Calculated properties

GaAsO4·H2O (P-1, no. 2); r2SCAN meta-GGA; formation enthalpy -1.44 eV/atom